Computed values

## a Σ11(332) grain boundary in Mo with S in hole 1
r²SCAN (our DFT code, on a learned potential's structure, mesh ang: 32) results
E_seg per defect: -2.47 eV

## As-doped a-Ni₀.₅₀(Si,Ge)0.50/Si₀.₅Ge₀.₅ interface (sample 4, dopant on Si site 4 in layer 2, coordination 1 Ni + 2 Ge + 2 Si)
r²SCAN (our DFT code, on VASP's structure) results
E_seg relative to the bulk: -0.99 eV
ΦBn shift: -0.173 eV

## the insertion of CCl2 into H3Si-SiH3
CCSD(T) at the basis limit results
insertion TS energy relative to isolated reactants: 13.90 kJ mol⁻¹
ΔE_rxn: -309.51 kJ mol⁻¹
singlet–triplet separation of the inserting reagent: 90.67 kJ mol⁻¹

## atomic oxygen on the Cu monolayer supported on Ir(111)
HSE06 (our DFT code, free layers: 2, k points: 12, layers: 4, smearing ev: 0.08, spin orbit: False) results
adsorption energy E_ads of the O added between 1/2 and 1 ML: 1.00 eV

## a (11-22) grain boundary in Ru with O in hole 3
r²SCAN (our DFT code, on a learned potential's structure, mesh ang: 32) results
E_seg per defect: -0.21 eV

## atomic oxygen on the Co(0001) surface following a 30 L O₂ exposure at 400 K
kinetic Monte Carlo on BEEF-vdW (VASP) results
oxygen surface coverage: 0.33 ML

## (10-11) grain-boundary interface in ruthenium
r²SCAN results
EGB: 0.571 J/m2
excess volume per unit area: 0.0591 Å
area-specific resistance (ASR): 0.286 fΩ m²

## O₂ on +2%-strained Pt(111) at an oxygen coverage of 3/4 ML
BEEF-vdW (Quantum ESPRESSO) results
activation energy for O₂ dissociation: 1.42 eV
dissociative ΔE_ads of O₂: 0.65 eV
φ of the starting surface before O₂ is added: 6.72 eV